## orthorhombic MgCd2Se3 in Cmc2_1
DFT (r2SCAN) results
largest normal-mode wavenumber at the simulation cell's Brillouin-zone center: 280.1 1/cm

## CrIr2 in Fmmm
hybrid DFT (HSE06) results
DOS near EF (about ±0.4 eV): 0.646 states/eV per atom
largest normal-mode wavenumber at the simulation cell's Brillouin-zone center: 293.4 1/cm

## Mg2ZnN2 in I4/mmm, -1.2% biaxial strain in the (100) plane
r²SCAN0 results
calculated Eg^dir: 2.280 eV

## tetragonal SrCaO2 in I4_1/amd, uniaxial [110] strain of -3%
DFT (r2SCAN) results
lowest zone-center optical phonon frequency (negative if imaginary): 135.3 1/cm
⟨ε∞⟩: 3.537
static refractive index n(0) averaged over directions: 1.881

## monoclinic Cs2Na3LiF6 in C2
HSE06+BSE results
Eb^exc of the direct-exciton ground state: 1.525 eV
first bright exciton energy EX: 6.594 eV
refractive index n at 589 nm with electron-hole interaction: 1.547

## Y2PtO2 in I4/mmm
DFT (r2SCAN) results
ρ: 7.815 g cm⁻³
mean nearest-neighbour (NN) spacing: 2.416 Å
lattice parameter a: 3.762 Å
lattice parameter c: 12.16 Å
Y-site bond length averaged over the 4 nearest neighbours: 2.204 Å

## orthorhombic Ti4Pt4Sn3Si in Pmm2, in the Ti4Pt4Ge3Si lattice
hybrid DFT (HSE06) results
calculated Eg^dir: 1.537 eV

## tetragonal ZnTaNO2 in I4/mcm
DFT (r2SCAN) results
cell volume per atom: 11.4 Å3/atom

## BaSnTe in P-6m2
PET-OMat-S (machine-learned potential) results
lowest zone-center optical phonon frequency (negative if imaginary): 42.77 1/cm

## hexagonal TiSiC2 in P6_3mc, -1.5% (10-10) biaxial strain
hybrid DFT (HSE06) results
calculated Eg^dir: 1.677 eV

## TiZrTa2Ge2 in I4mm
PET-MAD-S 1.6 (machine-learned potential) results
lowest zone-center optical phonon frequency (negative if imaginary): 107.1 1/cm

## tetragonal Ag4TiTe4 in I-42m
hybrid DFT (HSE06) results
enthalpy of formation: -0.39 eV per atom